Formula & Symmetry & System & Method & Remark & Result \\
\hline
FeF$_{2}$(CO)$_{3}$⁺ + CO + 2e⁻ channel in electron ionization of gas-phase FeF$_{2}$(CO)$_{4}$ & - & - & PBE0-D3(BJ)//ωB97X-D3(BJ) & not checked against measurements; a ground state's spin is unsure & thermodynamic energy threshold E$_{thr}$ at 0 K 8.79 eV \\
C$_{2}$H$_{6}$* on Rh(111) & - & - & detailed balance with unit sticking on optB88-vdW//rev-vdW-DF2 & the same calculation in rev-vdW-DF2 missed its lab check on binding energies & lg(k$_{des}$/s⁻¹) at T = 200 °C 10.6; lg(k$_{des}$/s⁻¹) at T = 300 °C 11.1; lg(k$_{des}$/s⁻¹) at T = 400 °C 11.5 \\
SiH$_{3}$CH$_{2}$CHCH$_{2}$ adsorbed on Si-terminated IrSi(011) (axes b < a < c) & - & - & detailed balance with unit sticking on rev-vdW-DF2 & this method missed its lab check on binding energies; a pose with a barely broken bond is lower; some starts fell apart, so it may be short-lived & lg(k$_{des}$/s⁻¹) at T = 200 °C 5.8; lg(k$_{des}$/s⁻¹) at T = 300 °C 8.0; lg(k$_{des}$/s⁻¹) at T = 400 °C 9.4 \\
C2H5SH* on an otherwise adsorbate-free W(110) facet & - & undissociated, 0.88 molecules/nm² & RPA@PBEsol//r²SCAN+rVV10 & not checked against measurements; at best metastable, as a reacted form is lower in r2SCAN+rVV10 & binding energy to the surface (negative if bound) -1.60 eV \\
the Σ33 (441)[1-10] symmetric tilt grain boundary in fcc Al & - & - & r2SCAN & this method missed its lab check & E$_{GB}$ 0.59 J m⁻²; area-normalised excess volume 0.36 angstrom \\
Be-doped, O-deficient tetragonal HfO$_{2}$ (P42/nmc) with Be on 3.12% of cation sites and compensating vacancies on 1.56% of O sites & - & polar-phase (111) in-plane lattice, ε$_{∥}$ = 0%, this phase in its lowest-energy epitaxial orientation, single quasirandom Hf$_{31}$BeO$_{63}$ supercell & PBEsol & not checked against measurements; the tetragonal cell is distorted, and is tetragonal only on average; the atoms moved further after the cell was relaxed, which leaves some stress & mean electronic dielectric constant 5.05 \\
the reaction SiCl2N(CH3)2* → SiClN(CH3)2* + Cl* on Si-terminated NbSi2(10-12) & - & - & harmonic transition-state theory on RPBE//rev-vdW-DF2 & - & log10 k$_{f}$(200 °C) in s⁻¹ 6.4; log10 k$_{f}$(300 °C) in s⁻¹ 7.5; log10 k$_{f}$(400 °C) in s⁻¹ 8.3; log10 of the reverse rate constant in s⁻¹ at 300 °C, per site at unit coverages 6.0 \\
gadolinium-doped wurtzite GaN (4.17% of cation sites) & - & fully relaxed, single Ga$_{46}$Gd$_{2}$N$_{48}$ SQS & PBEsol & not checked against measurements & piezoelectric coupling coefficient k$_{t}$^2 1.9 % \\
otherwise H-terminated 4H-SiC(000$\bar{1}$) & - & reaction SiH3* + H* → SiH2* + H2(g) (elimination from an adsorbed fragment; the group's H leaves with the other site's H) at two neighbouring top atoms (C-SiH3 and C-H), slab area 0.98 nm² per cell & transition-state theory on rev-vdW-DF2//r²SCAN+rVV10 & not checked against measurements & log_10 of the elementary rate constant k in s⁻¹ for passage over the barrier at T = 1100 °C 0.3; log_10 of the elementary rate constant k in s⁻¹ for passage over the barrier at T = 1350 °C 2.3; log_10 of the elementary rate constant k in s⁻¹ for passage over the barrier at T = 1600 °C 3.8 \\
AlAs & F$\bar{4}$3m & intrinsic stacking fault (ISF) on (111), 3% compressive strain normal to the plane, including the work done against the constant normal stress & LDA on r²SCAN geometries & - & potential energy offset for electrons across the fault, cation-face side minus anion-face side 0.064 eV \\
amorphous InGaZnO$_{4}$ surface with an OH density of 6.9 nm⁻² & - & reaction O-H* + O-AlMe(OiPr)* → (O)2Al(OiPr)* + CH4 (later ligand exchange; following O-H* + AlMe2(OiPr) → O-AlMe(OiPr)* + CH4; the grafted Al is bonded to two O of the surface), periodic surface cell, 1.16 nm² & RPBE//r²SCAN+rVV10 & not checked against measurements; one patch of a glass that a learned potential made & overall reaction energy, products separated 0.06 eV; reaction energy to infinitely separated products (best site among those sampled) -0.26 eV; ΔE$_{rxn}$ (adsorbed products, before desorption) 0.18 eV; energy cost of desorbing the gaseous product from the surface -0.12 eV \\
orthorhombic (Pca2_1) Hf$_{0.5}$Zr$_{0.5}$O$_{2}$(001) ferroelectric capacitor with Mo(110) electrodes at zero bias & - & monodomain layer 8 cation planes thick, ordered cation sublattice, abrupt junctions, bcc Mo strained to be commensurate with the layer, P measured from cubic fluorite, H-rich upper interface (1/2 extra per outermost cation), polarized away from it & r²SCAN+rVV10 & not checked against measurements; includes any change in the interface's reconstruction & energy change from the stoichiometric interface (relative to H2 at 0 K, uncorrected) -0.42 eV per H added \\
vacant Ti site on the Si/Ti-terminated (10$\bar{1}$0) facet of Ti$_{5}$Si$_{3}$ (structure type Mn$_{5}$Si$_{3}$) & - & bulk-truncated surface, most stable termination & PBEsol & the same calculation in r2SCAN missed its lab check on pure metals' adatoms; a lower path may exist & diffusion barrier E$_{m}$ perpendicular to [001] 2.55 eV; E$_{a}$ of diffusion ⊥ [001], formation energy included, stoichiometric crystal at 300 °C 4.32 eV \\
monoclinic HfO$_{2}$ & - & hafnium-site silicon, spin-polarized, total moment 1 μB at charge state +1 and 0 μB at charge state 0 & DD-r²SCAN & from an extrapolated curve; such values missed their lab check & reorganisation energy λ for q = +1, starting at the q = 0 equilibrium geometry 1.26 eV; HR factor, q = +1, starting at the q = 0 geometry 39 \\
gas-phase ligand exchange Ni(CH2CHCH2)Cp + Al(CH3)2Cl → NiCpCl + Al(CH2CHCH2)(CH3)2 & - & - & ωB97X-D3(BJ) & - & r(Ni–Cl) for the bond formed in the first product 2.10 angstrom; Mayer bond order between the newly bonded Ni and Cl atoms in the first product 1.02; first product's Hirshfeld charge on nickel 0.26 e; Al–C internuclear separation for the new bond in the second-listed product 2.00 angstrom; Al-C Mayer BO (bond formed, product 2) 1.48; Al Hirshfeld charge (product 2) 0.49 e \\
gaseous W(CO)4(SMe2)⁻ & - & doublet, anion of: tetracarbonyl(dimethyl sulfide)tungsten & ωB97X-D3(BJ) & - & largest carbon–tungsten–sulfur bond angle 177 degrees \\
gaseous SiH2 & - & - & ωB97M-V//PBE0-D3(BJ) & - & multiplicity (2S + 1) of the ground state 1 \\
isolated Cu adatom at an Sb-alloyed A-type step edge on Cu(111) (Sb in alternate edge sites) & - & - & transition-state theory on RPBE with r²SCAN+rVV10's prefactor & the same calculation in r2SCAN+rVV10 missed its lab check on barriers; the adatom is metastable, as it's lower once it enters or rearranges the surface; the added element's arrangement is assumed & hop frequency per pathway on the terrace at 25 °C 7e+10 s⁻¹ \\
neopentane adsorbed on α-cristobalite SiO2(101) with 4.9 single silanols per nm² & - & undissociated, 0.61 molecules/nm² & r²SCAN+rVV10 & - & minimum nonbonded C(ads)···H(surf) distance 2.41 angstrom \\
amorphous indium-gallium oxide (1:2 In:Ga) & - & Ga atom (bonded to 4 O; 2.23 Å from the defect) at an O vacancy (charge +2; the missing O was bonded to 1 In and 2 Ga; nearest metals Ga at 2.1 Å, In at 2.1 Å, Ga at 2.2 Å, Ga at 2.6 Å and Ga at 3.4 Å) & HSE06 on r²SCAN geometries & such values missed their lab check; a learned potential made the glass; includes a lasting rearrangement of the glass & ⁷¹Ga quadrupolar coupling constant C_Q 27.4 MHz \\
Ru(C$_{2}$H$_{4}$)* on Ru(0001) & - & - & rev-vdW-DF2 & this method missed its lab check & formation energy w.r.t. Ru(s) + CH$_{4}$(g) + H$_{2}$(g) 2.27 eV \\
amorphous Ga2O3 & - & O atom (bonded to 3 Ga at 1.82 to 1.91 Å), defect-free, quenched sample 4 & r²SCAN with semicore states & such values missed their lab check; a learned potential made the glass & ¹⁷O quadrupolar coupling constant C_Q 6.74 MHz \\
β-phase Si$_{3}$N$_{4}$(0001) covered by 6.0 OH and 6.0 NH per nm² & - & bis(2,4-dimethylpentadienyl)ruthenium adsorbed, simulation cell cross-section 1.50 nm² & transition-state theory on rev-vdW-DF2//r²SCAN+rVV10 & not checked against measurements; the slab has a lower form & molecular desorption activation energy from the local Arrhenius slope at 250 °C 0.64 eV; log10 of the rate coefficient for molecular desorption in s⁻¹ at 150 °C 10.1; log10 of the rate coefficient for molecular desorption in s⁻¹ at 250 °C 11.6; log10 of the rate coefficient for molecular desorption in s⁻¹ at 350 °C 12.5 \\
Sn_Ga-H complex near the a-SiO$_{2}$/a-InGaZnO$_{4}$ interface & - & distance from interface 1 into the amorphous InGaZnO$_{4}$: 0.2 Å & HISS & one site in one model; not checked against measurements & hydrogen binding energy (positive when bound, relative to the free atom) for E$_{F}$ at the top of the valence band of amorphous InGaZnO$_{4}$ 5.94 eV; dissociation energy for release of a free H atom, E$_{F}$ at midgap of a-InGaZnO$_{4}$ 4.16 eV; energy gain on capture of a free H atom (positive if bound), Fermi level at the a-InGaZnO$_{4}$ conduction band minimum 2.39 eV \\